When a Zn atom (bonded to 4 O; 3.16 Å from the defect) at interstitial H (charge -1; as a hydroxyl; nearest metals Ga at 2.3 Å, Zn at 2.4 Å, Ga at 2.6 Å, Ga at 3.1 Å and Zn at 3.2 Å) in gallium zinc oxide (amorphous, 5 Ga per 1 Zn) is calculated with LAK on r2SCAN geometries (remark: such values missed their lab check; a learned potential made the glass; metals trap two of the electrons), the quadrupole coupling C_Q of ⁶⁷Zn is 21.9 MHz.

When the V(C)–S(C) complex in 4H-silicon carbide (4H polytype, charge +1, spin 1/2, on the hexagonal site of C and the quasi-cubic site of C, about Cs symmetry, nucleus: Si with 3 C at 1.88 to 1.91 Å, with the most spin, mean of 2 alike) is calculated with PBEsol on HSE06 geometries, the net spin on the atom (in its Voronoi cell) is 0.199 electrons.

We ran transition-state theory on HSE06-D3(BJ)//r2SCAN+rVV10 on the reaction CH3* + H* → CH4(g) (recombinative desorption) at two top atoms that face each other across a trough (Ga-CH3 and Sb-H) on otherwise clean (110)-oriented GaSb surface (A = 1.58 nm² per surface cell) (remark: r2SCAN+rVV10 missed its lab check on barriers) and found that its log10 of the rate constant of crossing the barrier in s⁻¹ (400 °C) is 4.2, its log10 of the rate constant of crossing the barrier in s⁻¹ (550 °C) is 5.7 and its log10 of the rate constant of crossing the barrier in s⁻¹ (700 °C) is 6.7.

When an O atom (of a hydroxyl; neighbours Ga at 1.92 Å (which has 4 O), In at 2.24 Å (5 O), In at 2.27 Å (6 O); H at 1.041 Å; 1.04 Å from the defect) at interstitial H (charge -1; as a hydroxyl; nearest metals Ga at 2.3 Å, Zn at 2.5 Å, In at 2.6 Å, In at 2.8 Å and Zn at 2.8 Å) in amorphous multicomponent oxide with In, Ga and Zn cations in a mole ratio of 3:1:2 is calculated with LAK on r2SCAN geometries (remark: such values missed their lab check; a learned potential made the glass; it may ionize in a larger cell; metals trap two of the electrons, and in HSE06 such forms are almost never as stable as charge +1), the quadrupole coupling C_Q of ¹⁷O is -3.32 MHz and the field-gradient asymmetry η is 0.72.

When an N atom (bonded to 1 B at 1.44 Å and 5 Ti at 2.12 to 2.43 Å; bonded to the added B; in the electrode's outer plane) at interstitial B (1.2 Å outside the electrode's outer plane) in a stack of TiN(001)/m-ZrO2(010)/TiN(001) (+5.5 O/nm²) is calculated with r2SCAN ΔSCF (remark: atoms' shifts narrowly missed their lab check; one small model of the interface; includes a wider rearrangement of the stack), the core-level N 1s binding energy (from the Fermi level, calibrated to one measured line) is 397.06 eV and the core-level N 1s binding-energy shift (relative to the mean line inside the electrode without the defect) is -0.12 eV.

When tetragonal (P42/nmc) HfO2 with Al on 6.25% of the cation sites, Gd on 6.25% of the cation sites and compensating vacancies on 3.12% of the O sites (stress-free, one quasi-random Hf28Al2Gd2O62 cell) is calculated with DFT (LDA) (remark: the same calculation in r2SCAN+rVV10 missed its lab check; the tetragonal cell is distorted, and is tetragonal only on average), the mean static permittivity (at fixed strain) is 27.2, the lowest principal static permittivity (at fixed strain) is 23.3, the middle principal static permittivity (at fixed strain) is 25.0 and the highest principal static permittivity (at fixed strain) is 33.3.

When the etch step (*Ge)2(*GeH)Ge(OCH3) + H2O(g) → (*Ge)2Ge(OCH3)(OH) + *GeH2 (H2O breaking the Ge-Ge dimer bond) on germanium (100) surface in the 2×1 reconstruction with one hydrogen atom at each end of every dimer (simulation cell of 1.28 nm²) is calculated with r2SCAN+rVV10, the zero-point correction to the activation barrier (from the adsorbed state) is -0.03 eV, the zero-point correction to the transition-state energy (relative to the separated reactants) is 0.04 eV, the zero-point correction to the adsorption energy before reaction is 0.07 eV and the zero-point correction to the reaction energy (from the separated reactants to the product) is -0.01 eV.

When the reaction Ge-Se + H2O → Ge-OH + H-Se of one molecule with one Ge-Se bond in GeSe with an amorphous structure (local geometry of one site selected for a low transition state: Ge–Se 2.52 Å, Ge–Se–Ge 89°, 3 Se nearest neighbours at the attacked Ge, 2 Ge at the leaving Se) is calculated with PBE0-D3(BJ) on r2SCAN+rVV10 geometries (remark: the same calculation in r2SCAN+rVV10 missed its lab check on reaction energies; a learned potential made the glass; the attacked bond doesn't fully break), the reaction energy (from the free gas and the empty glass, negative if favourable) is 0.40 eV.